Computed values

According to r²SCAN, the (11-20) surface of Fe7Co (P-6m2) (6.1 Å film) (remark: doubtful: this method may have relaxed the cell to another structure than the given one) has a work function φ of 3.7 eV.
At the r²SCAN+SOC level, the La3RhIn3Sn2(10-10) surface (P-62m, #189) (6.6 Å thick film) shows a work function φ of 3.5 eV.
At the rVV10 level, a sheet of AuSb2S2 (P21/m) (2 layers) (remark: doubtful) shows a work function φ of 5.3 eV.
At the r²SCAN+D3(BJ)-ATM level, the Hf3Ti3GeSi2(10-10) surface (P-62m, #189) (18.1 Å thick film) shows a work function φ of 3.9 eV.
According to rVV10, a two-dimensional structure of Hf3SnSe8 (P2/m, #10) (2L) has a work function φ of 5.9 eV.
According to HSE06, the (110) surface of MgGa5 (C2/m) (11.0 Å film) has a work function φ of 4.2 eV.
At the GGA-PBEsol level, the MgIr2O6(001) surface (P42/mnm, #136) (18.5 Å thick film) shows a work function φ of 5.8 eV.
At the HSEsol level, the CoNi3(11-20) surface (P-6m2, #187) (3.7 Å thick film) (remark: doubtful: the cells may be in different spin or electronic states, so their differences needn't come from the stated change) shows a work function φ of 4.3 eV.